DFT results

hybrid DFT (HSE06) gives Al3Ni2 [Immm, no. 71] (biaxially strained by -1% in the (100) plane) (remark: doubtful: it relaxed to a cell whose proportions differ from the given one's by over 8%) a volume of 13.2 A^3/atom.
DFT-PBEsol predicts that Zr2S [P63/mmc, no. 194] has a volume of 19.7 A^3/atom.
DFT-PBEsol predicts that K2ScSbTe3S [Pm, no. 6] has a volume of 30.9 A^3/atom.
MS2 predicts that GaAl3As3Sb [P3m1, no. 156] has a volume of 24.5 A^3/atom.